compound & symmetry & system & theory & remark & result \\
\hline
Ru2Al3 & I4/mmm & free-standing 0.92 nm diameter [100] nanowire, 15 atoms per repeat, as Al9Ru6, 300 K, current along the wire & PBEsol on rescaled r2SCAN geometries & not checked against measurements & G$_{ball}$ 6.17 G₀; ballistic conductance per unit cross-sectional area 0.727 ×10¹⁵ S/m²; conductance per unit cross section relative to bulk in the ballistic limit 1.48; fraction of bulk conductivity at the same constant scattering time 1.11 \\
Os2Al3 & I4/mmm & free-standing 0.77 nm diameter [110] nanowire, 15 atoms per repeat, as Al9Os6, 300 K, current along the wire & r2SCAN & not checked against measurements; magnetic here, unlike the bulk, perhaps spuriously; another spin state competes & G$_{ball}$ (ΔE$_{F}$ = -0.2 eV) 5.69 G₀; G$_{ball}$ (ΔE$_{F}$ = -0.1 eV) 5.44 G₀; G$_{ball}$ (ΔE$_{F}$ = +0.1 eV) 4.84 G₀; G$_{ball}$ (ΔE$_{F}$ = +0.2 eV) 3.79 G₀ \\
Pt2Si & I4/mmm & free-standing 0.46 nm diameter [110] nanowire, 6 atoms per repeat, as Pt4Si2, 300 K, current along the wire & PBEsol + non-self-consistent spin-orbit coupling on rescaled r2SCAN geometries & not checked against measurements; partly reconstructed from the ideal cut & G$_{ball}$ (ΔE$_{F}$ = -0.2 eV) 1.19 G₀; G$_{ball}$ (ΔE$_{F}$ = -0.1 eV) 1.91 G₀; G$_{ball}$ (ΔE$_{F}$ = +0.1 eV) 2.19 G₀; G$_{ball}$ (ΔE$_{F}$ = +0.2 eV) 2.93 G₀ \\
tetragonal W$_{2}$N & I4$_{1}$/amd & freestanding [110]-oriented nanowire, 0.78 nm in diameter,, 24 atoms per repeat, as W16N8, 300 K, current along the wire & PBEsol + non-self-consistent spin-orbit coupling on rescaled r2SCAN geometries & not checked against measurements; partly reconstructed from the ideal cut; functionals differ widely on its moments; its moments gain little, and may vanish with more k-points; run without spin, though it may be magnetic & G$_{ball}$ (ΔE$_{F}$ = -0.2 eV) 1.75 G₀; G$_{ball}$ (ΔE$_{F}$ = -0.1 eV) 1.87 G₀; G$_{ball}$ (ΔE$_{F}$ = +0.1 eV) 1.60 G₀; G$_{ball}$ (ΔE$_{F}$ = +0.2 eV) 1.97 G₀ \\
OsSi & Pm-3m & free-standing 0.79 nm diameter [110] nanowire, 16 atoms per repeat, as Os8Si8, 300 K, current along the wire & r2SCAN & not checked against measurements; magnetic here, unlike the bulk, perhaps spuriously & G$_{ball}$ 5.10 G₀; ballistic conductance per unit cross-sectional area 0.808 ×10¹⁵ S/m²; conductance per unit cross section relative to bulk in the ballistic limit 1.77; fraction of bulk conductivity at the same constant scattering time 0.999; percentage of ballistic conductance carried by majority-spin electrons 41 % \\
trigonal Cu$_{2}$Al$_{3}$ & P$\bar{3}$m1 & freestanding [2$\bar{1}$$\bar{1}$0]-oriented nanowire, 0.47 nm in diameter,, 5 atoms per repeat, as Al3Cu2, 300 K, current along the wire & r2SCAN & not checked against measurements; magnetic here, unlike the bulk, perhaps spuriously; another spin state competes & G$_{ball}$ (ΔE$_{F}$ = -0.2 eV) 3.96 G₀; G$_{ball}$ (ΔE$_{F}$ = -0.1 eV) 3.75 G₀; G$_{ball}$ (ΔE$_{F}$ = +0.1 eV) 3.08 G₀; G$_{ball}$ (ΔE$_{F}$ = +0.2 eV) 3.79 G₀ \\
trigonal Pd$_{2}$Al$_{3}$ & P$\bar{3}$m1 & freestanding [0001]-oriented nanowire, 1.25 nm in diameter,, 40 atoms per repeat, as Al24Pd16, 300 K, current along the wire & r2SCAN & not checked against measurements & G$_{ball}$ 7.85 G₀; ballistic conductance per unit cross-sectional area 0.493 ×10¹⁵ S/m²; conductance per unit cross section relative to bulk in the ballistic limit 1.13; fraction of bulk conductivity at the same constant scattering time 0.799 \\